DFT results

r2SCAN run on InMo4O6 (space group P4/mbm), (110) surface finished: vacuum work function = 4.46 eV
r2SCAN run on TiCr2 (space group Fd-3m), (100) surface, NM calculation finished: vacuum work function = 4.00 eV